DFT results

SG4 predicts that rhombohedral LiSe2Y (R3m) has a directionally averaged hole effective mass (harmonic mean) of 0.429 m0. mBEEF predicts that trigonal As2Be2KLi (P-3m1) has a directionally averaged hole effective mass (harmonic mean) of 0.380 m0.